First-principles data

Within r²SCAN+U+rVV10, ZnCo2Cl6 (C2/c) is found to have a hole mass (along a) of 4.4 m_e, a hole mass (along b) of 5.0 m_e and a hole mass (normal to the ab plane) of 7.9 m_e. Within r2SCAN meta-GGA, Sr4Cu3Au (Pmm2) is found to have a permittivity at 633 nm (ε1) of -7.0 and a permittivity at 633 nm (ε2) of 12. Ta2VO6 (P42/mnm) was studied in r²SCAN+U, where its field gradient Vzz (Ta) equals -6.68 ×10²¹ V/m², its field gradient's asymmetry (Ta) equals 0.62, its quadrupole coupling size (Ta) equals 512 MHz, its highest NQR line (Ta) equals 105 MHz, its field gradient Vzz (V) equals -1.40 ×10²¹ V/m² and its field gradient's asymmetry (V) equals 0.17. Within r²SCAN+rVV10, Cs8Au3Cl4F (R-3m) is found to have an energy above hull of 95 meV/atom, a cohesive energy of 3.05 eV/atom, a density of 4.60 g/cm³ and a formation energy with spin-orbit coupling of -1.537 eV/atom. Within r2SCAN meta-GGA, SrMg2Ga4Al (R-3m) is found to have a permittivity at 633 nm (ε1) of -16 and a permittivity at 633 nm (ε2) of 28. Within r2SCAN meta-GGA, BaAuGa (P63/mmc) is found to have a mean Bader basin volume (Ba) of 28.4 Å³, a mean Bader basin volume (Au) of 32.7 Å³ and a mean Bader basin volume (Ga) of 24.6 Å³. Within r²SCAN shifted to the HSE06 gap, Lu3PO3 (C2/m) is found to have a computed onset above band gap of 0.42 eV, an onset of direct absorption at 10 per μm of 2.68 eV, a direct absorption at 589 nm of 0.00 per μm and an efficiency of an ideal solar cell 0.5 μm thick by direct absorption of 11.9 %. 2H-lanthanum dibromide was studied in r²SCAN+rVV10 shifted to the HSE06 gap, where its refractive index at long wavelengths equals 2.34, its electronic permittivity equals 5.46, its refractive index at 589 nm equals 3.47, its birefringence at long wavelengths equals 0.419, its birefringence at 589 nm equals 1.655 and its onset of direct absorption at 1 per μm equals 1.74 eV. Within r²SCAN+rVV10, LiBaHoTe3 (Cmcm) is found to have a field gradient Vzz (Li) of -0.024 ×10²¹ V/m², a field gradient's asymmetry (Li) of 0.53, a quadrupole coupling size (Li) of 0.023 MHz, a highest NQR line (Li) of 0.012 MHz, a field gradient Vzz (Ba) of -2.15 ×10²¹ V/m² and a field gradient's asymmetry (Ba) of 0.31. Pd12AuSn3 (P4/mmm) was studied in r2SCAN meta-GGA, where its permittivity at 633 nm (ε1) equals -7.7 and its permittivity at 633 nm (ε2) equals 23. Within r2SCAN meta-GGA, geikielite (magnesium metatitanate) (R-3) is found to have an electron effective mass of 5.20 electron masses. Within r²SCAN+rVV10, AcNb6Cl18 (R-3) is found to have a net spin moment (with spin-orbit coupling) of 1.00 μB per formula unit.